Calculated properties

RbAsPo2 [R-3m] | HSE06 | calculated VBM–CBM gap: 0.39 eV
CuPt3Rh [P21/m] | r2SCAN | Rh atomic magnetic moment μ(Rh): 0.75 μB | Cu atomic magnetic moment μ(Cu): 0.05 μB
Zn3Mn4Mo2C3 [C2/c] | r2SCAN | carbon 2p occupation number per atom: 3.4 | carbon 2p band centre (filled states only, Fermi level at zero): -5.05 eV
Rb2Zn(H2P2O7)2·2H2O [P-1] | HSE06 | calculated Eg^dir: 7.12 eV | calculated band gap with SOC: 7.08 eV
Al2Pt3Ti [P-3m1] | r2SCAN | Vzz(Ti): -2.26 ×10²¹ V/m² | EFG asymmetry parameter η at the Ti site: 0.00 | Ti quadrupolar coupling magnitude: 13.5 MHz | max. NQR freq. (Ti): 2.90 MHz
SnSc [I41/amd] | r2SCAN | Drude plasma energy ħΩ_p: 3.11 eV | root-mean-square Fermi velocity: 5.63 ×10⁵ m/s | ρλ: 29.4 ×10⁻¹⁶ Ω m² | minimum plasma energy ħω_p: 2.76 eV | maximum plasma energy ħω_p: 3.28 eV | product of bulk resistivity and mean free path (ρ0λ) along the optimal axis: 26.7 ×10⁻¹⁶ Ω m²
PdSc2Ge [P21/m] | r2SCAN | lightness (L*): 77 | colour parameter a*: 0.00 | colour coordinate b*: 10 | chroma in the CIE L*a*b* colour space: 10
C2H10Cl4CuN2 [P21/c] | r2SCAN+rVV10 | net magnetic moment μ: 0.00 μB per atom
Sr2Cu2Sn3 [Cmcm] | r2SCAN | Vzz(Cu): -1.59 ×10²¹ V/m² | EFG asymmetry parameter η at the Cu site: 0.54 | Cu quadrupolar coupling magnitude: 8.43 MHz | max. NQR freq. (Cu): 4.42 MHz
ScPd3Au2 [Cmmm] | r2SCAN | imaginary part of the interband dielectric function at 0.5 eV: 26 | imaginary part of the interband dielectric function at 0.75 eV: 23 | imaginary part of the interband dielectric function at 1 eV: 18 | imaginary part of the interband dielectric function at 1.25 eV: 24 | imaginary part of the interband dielectric function at 1.5 eV: 21 | imaginary part of the interband dielectric function at 2 eV: 20
In2Mg2LaCa [P-3m1] | r2SCAN | hyperbolic spectral bandwidth Δ(ħω): 0.00 eV | absorptive part ε2 of the interband dielectric function averaged from 800 to 2500 nm: 32
MnAu8 [I4/mmm] | r2SCAN + SOC | magnetic anisotropy constant K: 0.36 MJ/m³ | MCA energy: 0.35 meV per magnetic atom
PaMn2Rb3O8 [C2] | r2SCAN+U | effective density of states in the valence band at room temperature: 1.4e+20 per cm³ | energy separation to the next valence band of the same spin: 0.23 eV | energy separation between the spin-up and spin-down valence-band maxima: 1.65 eV
SmPt4In [F-43m] | r2SCAN | Fermi-level density of states: 0.56 per eV per atom
Ba5Cr5O14 [C2/m] | r2SCAN+U | effective density of states in the valence band at room temperature: 7.4e+20 per cm³ | energy separation to the next valence band of the same spin: 0.08 eV | energy separation between the spin-up and spin-down valence-band maxima: 0.66 eV
Sn6As2TeS3 [C2/m] | r2SCAN+rVV10 | absorptive part ε2 of the interband dielectric function averaged from 800 to 2500 nm: 24